DFT results

* lone iridium (Ir) atom on free-standing pristine monolayer h-BN, lattice stretched 6% in both in-plane directions: r2SCAN+rVV10 (remark: this method missed its lab check) binding energy (at its deepest site, against the free atom, positive if bound) 1.51 eV, energy relative to the free atom (at the transition state for passing through) 0.58 eV, energy relative to bulk Ir (at its deepest site) 6.07 eV, energy relative to bulk Ir (at the transition state for passing through) 8.16 eV
* the gas-phase reaction ReCp(CO)2(PF3) → ReCp(CO)(PF3) + CO: PBE0-D3(BJ) Re-C distance to the leaving ligand in the reactant 1.906 Å, total Wiberg-Mayer bond order to the leaving ligand 1.17, relaxed force constant of the bond that breaks 398 N/m, Bader charge on the leaving ligand in the reactant -0.32 e, electronic dissociation energy to unrelaxed fragments 349 kJ/mol
* Ru4 adsorbed on NH2-terminated α-cristobalite SiO2(101) with 4.9 groups per nm², lowest-energy 3D or upright configuration: r2SCAN+rVV10 (remark: may include a change of the surface itself; the surface is metastable, as it has a lower form) shortest Ru-Ru distance within the cluster 2.24 Å, shortest distance to a surface N atom 2.17 Å, net Bader charge on the cluster -0.13 e, net Hirshfeld spin moment on the cluster 2.0 μB, adhesion energy against the free cluster frozen in this shape (positive if bound) 2.52 eV
* MoF6/Mo5Si3(110) (Si-terminated): RPBE//rev-vdW-DF2 (remark: the same calculation in rev-vdW-DF2 missed its lab check) adsorption energy (negative if bound) -0.79 eV, formation energy (against Mo(s), HF(g) and H2(g)) -1.93 eV
* C2H4 overlayer on Rh(111), cell cross-section 1.01 nm^2: rev-vdW-DF2 (remark: a forced packing, past saturation) mean adsorption energy per adsorbate (negative if bound) (7.0 per nm²) -0.78 eV, mean adsorption energy per adsorbate (negative if bound) (7.9 per nm²) -0.25 eV
* thermal ALD of NiSi2 on Si-terminated NiSi2(111) from Ni(dmap)2, then SiH4, then H2, doses: 10 Pa for 2 s then 100 Pa for 10 s then 100 Pa for 10 s, with 5 s purges, dmap: 1-dimethylamino-2-propoxide: a mean-field microkinetic model on optB88-vdW//rev-vdW-DF2 (worse than guessing on published processes) (remark: this model missed its lab check; growth from the precursor alone may be false; the model has no sink for the precursor's carbon, so any that stays limits growth; saturation is unsure, as dense layers rebuild the surface; no growth of NiSi2, with solid SiO2 favoured; that may be false, as this functional puts deposition too far uphill) net Ni growth per cycle (100 °C) 0.00 atoms/nm², net Si growth per cycle (100 °C) 0.00 atoms/nm², net Ni growth per cycle (400 °C) 0.00 atoms/nm², net Si growth per cycle (400 °C) 0.00 atoms/nm²
* SiH3OH_ads → SiH2OH_ads + H_ads on silicon-terminated Mo3Si(110): rev-vdW-DF2 (remark: this method missed its lab check; no saddle was found on the path) energy of the proposed path's top above the adsorbed reactant 0.20 eV, energy of the proposed path's top relative to the gas-phase reactant -1.37 eV
* Rh(CH2CHCH2)_ad → Rh(CH2CCH2)_ad + H_ad on RhSi(011) (MnP-type, Si-terminated, axes b < a < c): harmonic transition-state theory on optB88-vdW//rev-vdW-DF2 (remark: the same calculation in rev-vdW-DF2 missed its lab check on barriers; the barrier may be too low, as DFT didn't follow the whole path) log10 of the forward rate constant in s⁻¹ (200 °C) -0.9, log10 of the forward rate constant in s⁻¹ (300 °C) 1.7, log10 of the forward rate constant in s⁻¹ (400 °C) 3.6, log10 of the backward rate constant in s⁻¹ (300 °C, per site at unit coverages) 7.5
* amorphous Al2O3 film surface with an areal OH density of 7.2/nm², bis(cyclopentadienyl)cobalt adsorbed, simulation cell cross-section 1.11 nm²: rev-vdW-DF2//r2SCAN+rVV10 (remark: not checked against measurements; one patch of a glass that a learned potential made; the slab has a lower form) molecular adsorption energy (negative if bound) -0.78 eV
* anatase TiO2 (112) (bulk I41/amd, free-standing slab, 6 cation layers), 1 O_ads (peroxide)/29 Å² on each face: r2SCAN on r2SCAN+rVV10 geometries (remark: not checked against measurements) surface energy (mean of both faces, relative to the crystal and free O2 at 0 K) 1.21 J/m², energy change from the bare film (per O added as a peroxide, taking up O2, negative if favorable) 0.402 eV, magnitude of the difference between its faces' vacuum levels 0.01 eV
* atomic O adsorbed on β-Si3N4(0001) with 6.0 F and 6.0 NH per nm², coverage of 0.67 nm⁻²: ωB97M-V//r2SCAN+rVV10 (remark: not checked against measurements; a bond of the surface opens) adsorption energy (negative if bound) -2.39 eV, adsorption energy (against half a free O2 molecule) 0.29 eV
* amorphous InGaZnO4 of low density (4.75 g/cm³), O atom (of those within 4 Å) whose 1s level changes most at interstitial H (charge -1): HSE06 on r2SCAN geometries (remark: such values missed their lab check; a learned potential made the glass; some sites aren't minima in HSE06; some sites include a lasting rearrangement of the glass; most sites probably have a lower form) size of the quadrupole coupling C_Q of ¹⁷O (mean over 32 sites) 4.31 MHz, size of the quadrupole coupling C_Q of ¹⁷O (lowest of 32 sites) 1.91 MHz, size of the quadrupole coupling C_Q of ¹⁷O (highest of 32 sites) 6.36 MHz, scatter (1σ) of the size of the quadrupole coupling C_Q of ¹⁷O (over 32 sites) 1.21 MHz, size of the quadrupole coupling C_Q of ¹⁷O (mean over the 3 sites where it's bonded to 2 Ga and 1 Zn) 5.60 MHz, size of the quadrupole coupling C_Q of ¹⁷O (mean over the 3 sites where it's bonded to 2 In and 1 Ga) 5.22 MHz
* GaN(10-10) with 1 ML of OH on Ga and 1 ML of H on N (1 ML = one per top-layer atom of that element): PBEsol ΔSCF on r2SCAN+rVV10 geometries (remark: its lab check passed, but had no case like this) core-level N 1s binding energy (interior line, about 6 Å deep, from the vacuum level, calibrated to one measured line) 402.33 eV
* gaseous PhEt, name: ethylbenzene: ωB97X-D3(BJ) zero-point energy 4.310 eV
* L12 ZrIr3 [Pm-3m], r2SCAN structure: PBEsol + Boltzmann transport with a constant mean free path (remark: the same calculation in r2SCAN missed its lab check) apparent carrier density from the size of the mean Hall coefficient at 295 K 3.79 ×10²² cm⁻³, Hall mobility at 295 K per nm of mean free path 2.07 cm²/(V s)
* initially clean Cu(111) after adsorption of 18.2 Br atoms per nm², 0.66 nm^2 surface supercell: r2SCAN+rVV10 (remark: a rebuilt layer, which a real surface needn't reach; from a provisional projection) mean ICOHP of the intact back bonds to Cu before the modification (lifted surface Cu bonded to 3 Br of the added atoms) -0.92 eV, mean ICOHP of the intact back bonds to Cu after the modification (lifted surface Cu bonded to 3 Br of the added atoms) -0.08 eV
* gaseous WOBr2⁻, doublet, anion of: dibromooxotungsten: ωB97X-D3(BJ) zero-point energy 0.117 eV
* pre-reaction complex of the gas-phase ligand exchange MoI4 + SiH2Cl2 → MoClI3 + SiH2ClI, S = 1: ωB97M-V//ωB97X-D3(BJ) (remark: not checked against measurements) enthalpy at 298 K relative to the separated reactants -10.8 kJ/mol
* SiHN(CH3)2* dissociation to SiN(CH3)2* + H* at the (321) surface of molybdenum: rev-vdW-DF2 (remark: this method missed its lab check) activation barrier from the adsorbed reactant 0.08 eV
* Be + Re system (two neutral atoms in free space), collision: head-on, energy: CM frame, electronic state: lowest found: scalar-relativistic ωB97M-V (remark: not checked against measurements) distance of closest approach (at 300 eV) 0.581 Å, distance of closest approach (at 1000 eV) 0.3881 Å, distance of closest approach (at 3000 eV) 0.2482 Å
* hydroxylated wurtzite ZnO(10-10), with 3.0 terminal OH, 3.0 bridging OH and 3.0 H2O per nm², reaction O-H* + TiCl4 → O-TiCl3* + HCl (first ligand exchange), periodic surface cell, 1.34 nm²: transition-state theory on rev-vdW-DF2//r2SCAN+rVV10 (remark: r2SCAN+rVV10 missed its lab check on barriers; a lower path may exist; other bonds change too) log10 of the rate of crossing the barrier in s⁻¹ (from the gas at 1 Torr, per free site, 400 °C) 4.4, log10 of the rate constant of crossing the barrier in s⁻¹ (from the adsorbed state, 100 °C) 3.7, log10 of the rate constant of crossing the barrier in s⁻¹ (from the adsorbed state, 200 °C) 5.7, log10 of the rate constant of crossing the barrier in s⁻¹ (from the adsorbed state, 300 °C) 7.0, log10 of the rate constant of crossing the barrier in s⁻¹ (from the adsorbed state, 400 °C) 7.9
* wurtzite-structure AlN containing 16.7 at.% zinc and 16.7 at.% zirconium relative to total cations, (0001) film, +3% biaxial strain, one Al32Zn8Zr8N48 SQS: LDA (remark: the same calculation in r2SCAN+rVV10 missed its lab check) optical permittivity perpendicular to c 5.73, optical permittivity along c 5.99
* a-Ga-Zn-O (cation ratio Ga:Zn = 1:1), H atom (neighbours Ga at 1.59 Å (which has 4 O), Zn at 1.91 Å (3 O); nearest O at 2.83 and 2.83 Å) at an O vacancy holding one H (charge 0; as H on metal; the missing O was bonded to 2 Ga and 1 Zn; nearest metals Ga at 1.9 Å, Ga at 1.9 Å, Zn at 2.0 Å, Ga at 3.6 Å and Ga at 3.6 Å): r2SCAN (remark: not checked against measurements; a learned potential made the glass; it may ionize in a larger cell; this form is never the stable one in HSE06) isotropic ¹H hyperfine coupling 53.6 MHz, principal ¹H hyperfine value (smallest in size) 44.7 MHz, principal ¹H hyperfine value (middle in size) 46.8 MHz, principal ¹H hyperfine value (largest in size) 69.3 MHz
* gaseous MoO2Me⁻, triplet, anion of: methyldioxomolybdenum: B2GP-PLYP-D3(BJ)//ωB97X-D3(BJ) (remark: the singlet is spin-contaminated, so the true gap may differ much; a ground state's spin is unsure) electronic energy of the singlet relative to the triplet 0.13 eV
* CrB-type ZrAl [No. 63]: r2SCAN + Boltzmann transport (remark: this method missed its lab check) phonon-limited resistivity at 673 K (along a) 40.9 μΩ cm, phonon-limited resistivity at 673 K (along b) 109 μΩ cm, phonon-limited resistivity at 673 K (along c) 94.8 μΩ cm, phonon-limited resistivity at 673 K (averaged over directions) 67.9 μΩ cm
* NH2O⁻-mediated Si–O bond scission in the SiO2 model cluster Si(OSiH3)F2-OSiH3 in water, with 3 extra explicit water molecules and 1 M etchant, via an associative route: ωB97M-V/SMD//B3LYP-D4 (remark: this method missed its lab check; the change with temperature is unreliable) Gibbs energy barrier at 80 °C (largest rise from the reactants or any minimum reached first) 71.5 kJ/mol, log10 of the Eyring rate per bond in s⁻¹ (80 °C, 1 mol/L of etchant) 2.3
* solid Co(C8H17N4)2 (C8H17N4 has SMILES CN(C)N=CC=N[N-]C(C)(C)C), molecular solid crystallizing in P-1, primitive cell containing 2 formula units: rev-vdW-DF2 density 1.316 g/cm³
* O vacancy near the amorphous HfO2/amorphous Al2O3 interface, 0.9 Å into the amorphous Al2O3 from interface 1, total charge 0, reaction: the O vacancy + H2 → 2 H on its cations: RPBE + transition-state theory with a kT/h prefactor (remark: one path at one site in one model; the products have a lower arrangement; not checked against measurements) log10 of the zero-point-corrected reverse rate per second (at 125 °C) 1.0, log10 of the zero-point-corrected reverse rate per second (at 400 °C) 6.1
* [As(HPO4)(OH)4]⁻ in aqueous solution, trigonal bipyramidal, singlet, ligand bound by 1 phosphoryl O, protonated at phosphoryl O; ligand, in any protonation state: phosphate: ωB97M-V/SMD//B3LYP-D4 with no outer waters HOMO energy -10.300 eV, LUMO energy (may be a diffuse state) 0.549 eV, continuum solvation energy -330.3 kJ/mol, dipole moment (about the center of mass) 12.97 D
* GaN (P63mc) with Zn on 6.25% of the Ga sites (2.7×10²¹ cm⁻³), periodic array of neutral dopants, at the undoped r2SCAN lattice, no spin-orbit coupling: r2SCAN (remark: the same calculation in HSE06 missed its lab check) optical effective mass along c (undoped host with as many holes in rigid bands) 1.42 m_e, optical effective mass perpendicular to c (undoped host with as many holes in rigid bands) 1.44 m_e
* NbSi2 [P6222], Al on Si's site: PBEsol (remark: not checked against measurements) formation energy relative to that of Al's most stable site (extreme Nb-rich limit, where a native defect costs no energy) 0.00 eV, formation energy relative to that of Al's most stable site (extreme Si-rich limit, where a native defect costs no energy) 1.62 eV, formation energy relative to that of Al's most stable site (chemical potentials midway between their two extremes) 0.00 eV
* cubic ordered Si0.5Ge0.5 [No. 216], Si PKA, 10.9 eV transferred to an atom coordinated to 4 Ge, single event, 144 atoms per cell, 0 K, initial momentum along [0.34 0.92 -1], 49° off the direction to a bonded atom, Si lying 3.8 Å downrange at a lateral offset of 1.0 Å: r2SCAN (remark: not checked against measurements) potential energy over the perfect crystal's (at the trajectory's highest frame) 9.51 eV